Crystal  Space group  Functional  Remark  me* [m₀]
potassium lanthanum indium bromide KLaIn₂Br₆  R3  r2SCAN+rVV10  doubtful  4.85
ZrSn₃S₆Se₂  C2/m  r²SCAN  -  0.44
CsAg2RhCl6  R-3  GGA-PBEsol  -  2.52
magnesium selenate  I4̄  r2SCAN+D4  -  0.65
ordered Cs₁.₅Rb₁.₅AuBr₂  C2/m  r²SCAN  -  0.70
Na₂SnTeO₆  R3  GGA-PBEsol  -  0.40
strontium hexafluorogermanate  Fm3̄m  WC  -  0.70
Na₃HCl₂  P3̄m1  r²SCAN  -  0.42
ordered Mg₀.₂₅Hg₀.₂₅Zn₀.₂₅Cd₀.₂₅Te  Cm  GLLB-SC  -  0.09
TlCdSbCl₆  P312  LDA  -  1.04
ordered CsNa₁.₅Li₀.₅P  Pm  GGA-PBEsol  -  0.15
cesium cadmium phosphide CsCdP  P4/nmm  r²SCAN  -  0.27
ordered Cs₂.₅Rb₀.₅Au₂I  C2/m  GGA-PBEsol  -  0.47
potassium thallium aluminum fluoride KTl₂AlF₆  Fm3̄m  mBJ  -  0.63
titanium tin oxide Ti₂SnO₆  P3̄1m  WC  -  0.74
potassium lutetium ruthenium hydride KLuRuH₆  F4̄3m  r²SCAN  -  0.71